First-principles data

## GeSiC2 (I-42d), (110) surface, 7.9 Å film, hydrogen-capped
HSE06@PBE results
theoretical band gap: 3.19 eV

## trigonal Ge₃Si(11-20) slab (P3m1), H-passivated thin film, t = 9.9 Å
DFT-HSE06 results
theoretical band gap: 1.80 eV

## tetragonal PbSnTe₂(110) slab (P4/mmm), 12.7 Å thin film
DFT-PBEsol results
theoretical band gap: 0.53 eV

## trigonal As₂In₃Sb(11-20) slab (P3m1), 6.6 Å thin film
HSE03 results
theoretical band gap: 0.68 eV

## cubic Cd₃Se₄Zn (P-43m)
DFT-HSE06 results
theoretical band gap: 1.57 eV

## tetragonal BaO₁₂PbSr₂Ti₄ (P4/mmm)
DFT-r2SCAN results
theoretical band gap: 2.27 eV

## cubic BN(110) slab (F-43m), 10.3 Å thin film
HSE06@PBE results
theoretical band gap: 3.96 eV
observed: bulk BN (zincblende, F-43m): band gap = 6.4 eV (300 K)

## tetragonal BaF₄Sn (P4/nmm), 2D sheet, 1 ML
PBE0@PBE results
theoretical band gap: 5.88 eV

## hcp Mg(10-10) slab (P6₃/mmc), 11.0 Å thin film
DFT-PBEsol results
theoretical band gap: 0.00 eV
observed: bulk Mg (hex, P63/mmc): band gap = 0 eV (a metal, no gap)

## HfSSe, sheet
SCAN results
theoretical band gap: 1.01 eV

## rock salt AsY(001) slab (Fm-3m), 8.7 Å thin film
DFT-r2SCAN results
theoretical band gap: 0.00 eV

## orthorhombic CrN₅Zr₄(010) slab (Immm), 6.8 Å thin film
DFT-PBEsol results
theoretical band gap: 0.00 eV